Calculated properties

Pb2Cd6S7Se (space group P3m1) by HSE06 hybrid DFT => calculated VBM–CBM gap 1.87 eV
rhombohedral Ni3C by SevenNet-l3i5 (machine-learned potential) => volume 9.8 Å^3/atom